First-principles data

MgNb4O10 in P1 / r²SCAN / hole mass 37° off the ab-plane normal 1.2 m₀ / effective hole mass along a direction 30 degrees from the crystallographic b axis 3.6 m₀ / valence-band hole effective mass at an angle of 7° to the reciprocal axis a* 6.7 m₀
TlCd2SbO6 in R3 / r²SCAN / hole effective mass in the ab plane 2.6 m₀ / m_h* (∥ c) 6.0 m₀
NaBr·2H2O in P21/c / r2SCAN+rVV10 / hole effective mass at 12° from [101] 11 m₀ / hole effective mass along b 15 m₀ / hole effective mass at 12° from [10−1] 42 m₀
BiTaW2O10 in Amm2 / r²SCAN / m*_h,a 1.2 m₀ / hole effective mass along b 3.8 m₀ / m_h* (∥ c) 4.1 m₀
RbMgPO4 in Pna21 / r²SCAN / m*_h,a 3.9 m₀ / hole effective mass along b 12 m₀ / m_h* (∥ c) 23 m₀
LaVSe4 in P-1 / r2SCAN+rVV10 / hole band mass in a direction inclined at 5° to [100] 0.67 m₀ / hole effective mass at 7° from [011] 1.7 m₀ / hole effective mass at 8° from [01−1] 2.8 m₀
CsMgRhF6 in Imma / r²SCAN / m*_h,a 2.2 m₀ / hole effective mass along b 44 m₀
Na2Si2O5 in P21/c / r²SCAN / valence-band hole effective mass at an angle of 2° to the reciprocal axis a* 9.2 m₀ / hole band mass in a direction inclined at 2° to [001] 14 m₀ / hole effective mass along b 15 m₀
Na2LaPuS4 in P2/m / r²SCAN / hole effective mass along b 1.5 m₀ / m_h* (∥ c) 6.6 m₀
Mn3WO6 in R-3 / r2SCAN+U / hole effective mass in the ab plane 4.2 m₀ / m_h* (∥ c) 5.0 m₀
CsNa2Au3Sb2 in R-3m / r2SCAN+rVV10 / hole effective mass in the ab plane 0.16 m₀ / m_h* (∥ c) 0.82 m₀
NaSr4F10 in C2/m / r²SCAN / hole band mass in a direction inclined at 27° to [100] 3.5 m₀ / hole effective mass along b 14 m₀ / hole effective mass at 9° from [101] 21 m₀
Cs2NaSnOF5 in I4mm / r²SCAN / hole effective mass in the ab plane 1.6 m₀
CsLuW2O8 in P2/c / r²SCAN / hole effective mass along b 6.6 m₀ / hole band mass in a direction inclined at 2° to [001] 9.3 m₀
CdZn2(PO4)2 in P-1 / r²SCAN / hole mass 12° off the ab-plane normal 1.1 m₀ / valence-band hole effective mass at an angle of 14° to the reciprocal axis a* 2.2 m₀ / effective hole mass along a direction 6 degrees from the crystallographic b axis 3.1 m₀
K2LiInMo3O12 in P21 / r²SCAN / hole effective mass along b 14 m₀ / hole band mass in a direction inclined at 2° to [100] 20 m₀